First-principles data

reaction 31 Ni(CH2CHCH2)2(g) + 6 Si2Cl6(g) + 18 H2(g) → Ni31Si12(s) + 31 CH3CHCH2(g) + 31 CH2CCH2(g) + 36 HCl(g) | r2SCAN+rVV10//rev-vdW-DF2 (remark: this method missed its lab check, putting depositions too far uphill) | electronic energy of reaction 16.38 eV | ΔG at 200 °C with each gas at 1 bar -20.94 eV | ΔG at 300 °C with each gas at 1 bar -28.28 eV | ΔG at 400 °C with each gas at 1 bar -35.52 eV
reaction PtF6(g) + 6 CH3CH2I(g) + 3 H2(g) → Pt(s) + 6 C2H4(g) + 6 HF(g) + 6 HI(g) | rev-vdW-DF2 (remark: this method missed its lab check, putting depositions too far uphill) | electronic energy of reaction -1.83 eV | ΔG at 200 °C with each gas at 1 bar -7.91 eV | ΔG at 300 °C with each gas at 1 bar -9.05 eV | ΔG at 400 °C with each gas at 1 bar -10.18 eV
reaction 2 Ni(EtCp)2(g) + 3/2 [AlCl3]2(g) + 5/2 H2(g) → Ni2Al3(s) + 4 cyclo[C(CHCH3)CHCHCHCH](g) + 9 HCl(g) | r2SCAN+rVV10//rev-vdW-DF2 (remark: this method missed its lab check, putting depositions too far uphill) | electronic energy of reaction 12.50 eV | ΔG at 200 °C with each gas at 1 bar 6.99 eV | ΔG at 300 °C with each gas at 1 bar 5.98 eV | ΔG at 400 °C with each gas at 1 bar 4.96 eV
reaction HfF₄(g) + 4 SiH₂Cl₂(g) → HfSi₂(s) + 2 SiF₂(g) + 8 HCl(g) | rev-vdW-DF2 (remark: this method missed its lab check, putting depositions too far uphill) | electronic energy of reaction 8.44 eV | ΔG at 200 °C with each gas at 1 bar 5.19 eV | ΔG at 300 °C with each gas at 1 bar 4.56 eV | ΔG at 400 °C with each gas at 1 bar 3.93 eV